First-principles data

| Compound | Space group | Case | Method | E_vac − EF [eV] |
|---|---|---|---|---|
| W5Si3 | No. 140 | (110) face | r²SCAN | 4.80 |
| CaZrMn4Si4 | No. 123 | (001) face | r²SCAN | 2.17 |
| Rh4Be3Si | I4/mmm | (114) surface | r²SCAN | 4.91 |
| Hf3Ni4As4 | No. 71 | (110) face, without spin polarization | r²SCAN | 3.62 |
| WAlSi | No. 153 | (11-21) face | r²SCAN | 4.54 |
| TaFePt2 | No. 139 | (001) face | r²SCAN | 4.42 |
| Ge3SbTe6 | No. 11 | (40-3) face | r²SCAN+rVV10 | 4.88 |
| ScAu2 | No. 139 | (112) face | r²SCAN+rVV10 | 3.57 |
| Ba5O4 | I4/m | (101) surface | r²SCAN | 2.45 |
| LiNi4Cu7 | No. 2 | (120) face, without spin polarization | RPBE | 4.50 |
| hollandite-type KCr4O8 | - | (110) face | r²SCAN | 4.14 |
| LiHg3 | No. 194 | (20-21) face | PBEsol | 4.11 |